## Ag4CaMg2 (I4/mmm)
DFT (PBEsol) results
phonon-limited resistivity at 300 K along the best direction: 7.74 μΩ cm
ratio of the highest to the lowest resistivity by direction: 1.03
resistivity at 300 K of a square wire 8 nm wide: 23.2 μΩ cm

## Cd2MgMnTe4 (I-42m)
r²SCAN+rVV10 results
electron effective mass: 0.24 m_e

## Cl2O3Os2 (Pmmm)
r2SCAN meta-GGA results
volume: 21 Å³/atom

## Hg3Na (P6_3/mmc)
r2SCAN meta-GGA results
volume: 24 Å³/atom